PBEsol on HSE06 geometries run on ordered Hf0.5Zr0.5O2 [Pc, #7], silicon–tungsten defect pair (Si_{Hf}–W_{Hf}), polar orthorhombic phase, Hf and Zr in alternate (001) planes, charge -1, spin 3/2, about C1 symmetry, nucleus: Zr with 7 O at 2.06 to 2.30 Å, 3.34 Å from the atom with the most spin (remark: hardly checked against measurements for such a metal; the isotropic part lacks core polarization) finished: axial ⁹¹Zr hyperfine coupling b (A∥ = a + 2b) = 0.21 MHz
RPBE//r2SCAN+rVV10 run on fluorinated anatase TiO2(101) with an F coverage of 10.3 nm⁻², reaction Ti* + F* + SiI4(g) → TiI* + SiFI3(g) at a top Ti atom (originally bonded to 4 O and 2 F), 1.16 nm² supercell (remark: not checked against measurements) finished: reaction energy of the ligand's uptake = -0.10 eV
r2SCAN+rVV10 run on amorphous HfSiO4, reaction Si-O + HBr → Si-Br + H-O of one molecule with one Si-O bond, at one 1.6 Å bond picked for a low transition state and for a low product, with the attacked Si bonded to 4 O, and the leaving O to 2 Si at an angle of 130° to the bond, before the molecule comes (remark: a learned potential made the glass) finished: Bader charge of the attacked Si = 3.25 e, Bader charge of the leaving O = -1.63 e
r2SCAN+rVV10 run on 5-atom tungsten cluster adsorbed on the α-cristobalite SiO2(101) surface bearing 2.4 trimethylsiloxy and 2.4 OH groups per nm², most favorable stacked or standing-up configuration (remark: may include a change of the surface itself; an atom lies within the surface; a lower structure may have been missed) finished: shortest W-W distance within the cluster = 2.31 Å, shortest distance to a surface H atom = 2.12 Å, net Bader charge on the cluster = 0.36 e, net Hirshfeld spin moment on the cluster = 1.6 μB, adhesion energy against the free cluster frozen in this shape (positive if bound) = 2.57 eV
LAK + Landauer transport run on H at the Σ5 (310)[001] symmetric tilt grain boundary in bcc W, interstitial, 3.15 solute atoms per nm² (remark: the same calculation in r2SCAN missed its lab check on pure metals' clean boundaries; may not be converged) finished: specific resistance added to the clean boundary's = -0.060 fΩ m², specific resistance = 1.22 fΩ m², mean electron reflection probability = 48.3 %, Landauer conductance per area = 0.3959 ×10¹⁵ S/m²
HSE06 on r2SCAN geometries run on amorphous In-Ga-Zn oxide (In:Ga:Zn = 1:4:1), O atom (bonded to 3 Ga and 1 Zn; to 2 Ga and 1 Zn without the defect; 3.40 Å from the defect) at an O vacancy holding two H (charge +2; as one H on metal and a hydroxyl; the missing O was bonded to 1 In, 1 Ga and 1 Zn; nearest metals Ga at 2.0 Å, In at 2.2 Å, Zn at 2.2 Å, Ga at 3.2 Å and Ga at 3.8 Å) (remark: such values missed their lab check; a learned potential made the glass) finished: quadrupole coupling C_Q of ¹⁷O = -3.67 MHz
HSE06 on r2SCAN geometries run on cubic SrTiO3 (Pm-3m) doped with Zr on 6.25% of the Ti sites (1.0×10²¹ cm⁻³), without spin-orbit coupling, periodic arrangement of neutral dopant atoms, undoped bulk r2SCAN cell dimensions (remark: not checked against measurements; forms that distort the whole host were lower) finished: band velocity relative to the undoped band's (corrected for the array's band folding, conduction band, at the level that one electron per dopant would reach) = 1, spectral weight kept by the unfolded band (conduction band, at the level that one electron per dopant would reach) = 84 %, share of the band on Zr (conduction band, at the level that one electron per dopant would reach) = 1.7 %, share of the band on the replaced atom before doping (conduction band, at the level that one electron per dopant would reach) = 6.1 %
r2SCAN run on germanium migration along a Σ5 [001](310) symmetric tilt grain boundary of bcc-Mo (remark: this method missed its lab check) finished: activation energy including any defect formation (along [001]) = 2.43 eV, activation energy including any defect formation (along [1-30]) = 2.43 eV, activation energy in the easiest direction minus the bulk's = -1.77 eV, activation energy in the easiest direction minus the bulk's, plus the segregation energy = -2.39 eV